Simulation summary

compound  system  method  total IAO charge on the outer water molecules [e]
[Zn(C₂H₆O₇P₂)(H₂O)₄](aq)  octahedral, singlet, ligand bound by 2 phosphoryl O, protonated at alcohol O and phosphoryl O ×2; ligand, in any protonation state: 1-hydroxyethane-1,1-diphosphonate  ωB97M-V/SMD//B3LYP-D4 with 12 explicit outer waters  0.11